Calculated properties

Task: estimate the DFT (r2SCAN) result for an In atom (bonded to 5 O; 3.66 Å from the defect) at an O vacancy (charge +2; the missing O was bonded to 3 In; nearest metals In at 2.0 Å, In at 2.5 Å, In at 3.4 Å, In at 3.5 Å and In at 3.7 Å) in amorphous In-Zn oxide (In:Zn = 2:1) (remark: such values missed their lab check, which had only other elements; a learned potential made the glass).
Answer: ¹¹⁵In quadrupole coupling C_Q (eQV_zz/h) -221 MHz and ηQ 0.42

Q: What does DFT (r2SCAN) give for an In atom (bonded to 5 O; 3.85 Å from the defect) at interstitial H (charge -1; as a hydroxyl; nearest metals In at 2.4 Å, Ga at 2.6 Å, In at 2.8 Å, Ga at 3.1 Å and Ga at 3.3 Å) in a-In-Ga-O (cation ratio In:Ga = 1:1) (remark: such values missed their lab check, which had only other elements; a learned potential made the glass; metals trap two of the electrons, and in HSE06 such forms are almost never as stable as charge +1)?
A: The ¹¹⁵In quadrupole coupling C_Q (eQV_zz/h) is 196 MHz and the ηQ is 0.42.